r²SCAN+rVV10 run on Zr2Se [Pnnm] finished: modulus of rigidity (G) = 62 GPa, tensile modulus = 161 GPa
r2SCAN run on full-Heusler Co₂SiTi finished: modulus of rigidity (G) = 117 GPa, tensile modulus = 298 GPa
r²SCAN+rVV10 run on Al₄AsSb₃ [I4̄2m] finished: modulus of rigidity (G) = 35 GPa, tensile modulus = 88 GPa
r2SCAN run on HfOS [P2₁3] finished: modulus of rigidity (G) = 65 GPa, tensile modulus = 170 GPa
r2SCAN run on Ba₂MgO₇Si₂ [P4̄2₁m] finished: modulus of rigidity (G) = 44 GPa, tensile modulus = 113 GPa
r²SCAN+U run on Au₂O₄Zn [I4₁/amd] finished: modulus of rigidity (G) = 29 GPa, tensile modulus = 78 GPa
r2SCAN run on Kurrol's salt (NaPO3) [P21/c] finished: modulus of rigidity (G) = 24 GPa, tensile modulus = 60 GPa
r2SCAN run on Cr3Si-type GeV₃ finished: modulus of rigidity (G) = 67 GPa, tensile modulus = 181 GPa